Q: What does GGA-PBE give for ordered Sn₀.₅Ge₀.₂₅Si₀.₂₅O₂ (Pmmm, orthorhombic)?
A: The energy of formation is -1.71 eV/atom.

Q: What does PET-OMAD-S (machine-learned potential) give for ordered AlP₀.₆As₀.₂Sb₀.₂ (R3m, rhombohedral)?
A: The volume is 22.4 Å³/atom.

Task: estimate the GGA-PBE result for MgCdZn2Te4 (Cm) (+1.5% biaxial strain in the (001) plane).
Answer: volume 32.8 Å³/atom

Q: What does SevenNet-0 (machine-learned potential) give for NbWV₂O₈ (Cmm2, orthorhombic) (remark: doubtful: it relaxed to a cell whose proportions differ from the given one's by over 8%)?
A: The lowest optical phonon at the zone centre (negative if imaginary) is 111.9 cm⁻¹.